Simulation summary

Compound & Space group & Case & Theory & Result \\
\hline
stannite-type CZTSe & - & biaxially strained by +0.5% in the (100) plane & DFT-PBEsol & strain energy E$_{s}$ 0.207 meV/atom; mean in-plane stress σ$_{∥}$ (positive = tensile) 0.332 GPa \\
HgZnSe2 & R3m & +2.4% biaxial strain in the (11-20) plane, other dimensions held & Stillinger-Weber (force field) & strain energy E$_{s}$ 11.69 meV/atom; mean in-plane stress σ$_{∥}$ (positive = tensile) 3.001 GPa \\
Pb$_{3}$Cd$_{3}$S$_{2}$Se$_{4}$ & P4mm & biaxially strained by -1.6% in the (110) plane & PET-OMat-S (machine-learned potential) & strain energy E$_{s}$ 5.490 meV/atom; mean in-plane stress σ$_{∥}$ (positive = tensile) -2.155 GPa \\
potassium hydrogen difluoride (KHF$_{2}$) & I4/mcm & (110)-plane biaxial strain: +2.4%, cell clamped out of plane & DFT (LDA) & strain energy E$_{s}$ 2.565 meV/atom; mean in-plane stress σ$_{∥}$ (positive = tensile) 2.031 GPa \\
Hf$_{5}$ZrN$_{6}$ & C2/m & biaxially strained by -1% in the (001) plane & PET-OMAD-S (machine-learned potential) & strain energy E$_{s}$ 3.129 meV/atom; mean in-plane stress σ$_{∥}$ (positive = tensile) -4.354 GPa \\
GaAl7As4Sb4 & Cm & +3% biaxial strain in the (100) plane & PET-MAD-S 1.6 (machine-learned potential) & strain energy E$_{s}$ 18.68 meV/atom; mean in-plane stress σ$_{∥}$ (positive = tensile) 3.693 GPa \\
WMo$_{2}$S$_{6}$ & Cm & uniaxial [010] strain of +1.5%, laterally clamped & MACE-MPA-0+D3(BJ) (machine-learned potential) & strain energy E$_{s}$ 3.515 meV/atom; uniaxial stress (+ tensile, − compressive) 4.169 GPa \\
Sn$_{3}$GeSi$_{2}$N$_{8}$ & Pm & (100)-plane biaxial strain: +1.5%, cell clamped out of plane & DFT-PBE & strain energy E$_{s}$ 5.704 meV/atom; mean in-plane stress σ$_{∥}$ (positive = tensile) 4.561 GPa \\
zincblende aluminum arsenide & F-43m & biaxially strained by -4.5% in the (110) plane & DFT-PBE & strain energy E$_{s}$ 43.81 meV/atom; mean in-plane stress σ$_{∥}$ (positive = tensile) -6.750 GPa \\
Cd2AsCl & P3m1 & +1% biaxial strain in the (0001) plane & DFT-PBE & strain energy E$_{s}$ 1.468 meV/atom; mean in-plane stress σ$_{∥}$ (positive = tensile) 0.741 GPa \\
Na$_{2}$LaYO$_{4}$ & C2/m & -1% [100] uniaxial strain & SevenNet-l3i5 (machine-learned potential) & strain energy E$_{s}$ 0.401 meV/atom; uniaxial stress (+ tensile, − compressive) -0.832 GPa \\
beta-FeB & Pnma & +1.6% biaxial strain in the (001) plane & PET-OMat-S (machine-learned potential) & strain energy E$_{s}$ 5.529 meV/atom; mean in-plane stress σ$_{∥}$ (positive = tensile) 6.817 GPa \\
chalcopyrite zinc germanium arsenide & I-42d & (001)-plane biaxial strain: +4.5%, cell clamped out of plane & DFT (r2SCAN) & strain energy E$_{s}$ 40.43 meV/atom; mean in-plane stress σ$_{∥}$ (positive = tensile) 5.721 GPa \\
Li$_{2}$TaNbO$_{6}$ & R-3 & uniaxial [0001] strain of +4.5%, laterally clamped & DFT-PBE & strain energy E$_{s}$ 17.68 meV/atom; uniaxial stress (+ tensile, − compressive) 11.93 GPa \\
YbH2 & Pnma & +1% uniaxial strain along [100] & MACE-MPA-0 (machine-learned potential) & strain energy E$_{s}$ 0.287 meV/atom; uniaxial stress (+ tensile, − compressive) 0.818 GPa \\
SiGe & Ama2 & uniaxial [010] strain of +2%, laterally clamped & DFT-PBEsol & strain energy E$_{s}$ 3.612 meV/atom; uniaxial stress (+ tensile, − compressive) 2.688 GPa \\